First-principles data

r2SCAN+rVV10 predicts that a wurtzite Al0.67Sc0.33N(0001) film sandwiched between two Pt(111) electrodes under short-circuit boundary conditions (8 cation planes thick, ordered alloy with zigzag chains of the rarer cation, fcc Pt strained to fit the film, abrupt single-domain model, polarized from bottom to top, with one added N atom in the layer of cation plane 4 from the bottom, one per 55 Å², neutral cell) (remark: not checked against measurements) has a d(N–Sc) from the added N to the nearest Sc, relaxed of 2.14 Å, a distance from the added N to the nearest N (after relaxation) of 1.43 Å and a d(N–Al) from the added N to the nearest Al, relaxed of 1.85 Å.